{"formula": "Ba3Pt2Sn4", "sg": "#12", "xc": "r2SCAN", "free-carrier plasma frequency [eV]": 2.75, "rms band velocity at the Fermi level [×10⁵ m/s]": 4.08, "interconnect figure of merit ρλ [×10⁻¹⁶ Ω m²]": 28.8, "plasma frequency along the direction where it is lowest [eV]": 1.76, "largest principal plasma frequency [eV]": 3.47, "ρ × λ (best axis) [×10⁻¹⁶ Ω m²]": 19.0}
{"formula": "NdPd2O4", "sg": "#88", "xc": "r2SCAN", "bulk modulus [GPa]": 162}
{"formula": "Cr19S30", "sg": "#2", "xc": "r2SCAN", "magnetic moment [μB/atom]": 1.10}
{"formula": "Ag2Cu(SeO3)2", "sg": "#12", "xc": "r²SCAN+rVV10", "CBM effective mass [m0]": 10.00}
{"formula": "PdPt3Si4", "sg": "#6", "xc": "r2SCAN", "volume-normalized absorption cross section of a small nanosphere in water (400–700 nm) [μm²/μm³]": 11, "volume-normalized absorption cross section of a small nanosphere in water (700–1350 nm) [μm²/μm³]": 8.7}
{"formula": "LiAg3O2", "sg": "#72", "xc": "r2SCAN", "B/G ratio": 3.71, "longitudinal wave velocity [km/s]": 3.89, "shear sound velocity [km/s]": 1.73, "average elastic wave velocity vm [km/s]": 1.95, "TD [K]": 241, "lower limit of lattice thermal conductivity [W/mK]": 0.70}
{"formula": "Zr8Cu3Ag", "sg": "#123", "xc": "r2SCAN", "R at λ = 450 nm [%]": 63, "R at λ = 550 nm [%]": 57, "R at λ = 633 nm [%]": 56, "R at λ = 650 nm [%]": 57}
{"formula": "Mg6AgGa2", "sg": "#12", "xc": "r2SCAN", "free-carrier plasma frequency [eV]": 6.37, "rms band velocity at the Fermi level [×10⁵ m/s]": 10.1, "interconnect figure of merit ρλ [×10⁻¹⁶ Ω m²]": 13.0, "plasma frequency along the direction where it is lowest [eV]": 6.33, "largest principal plasma frequency [eV]": 6.45, "ρ × λ (best axis) [×10⁻¹⁶ Ω m²]": 12.9}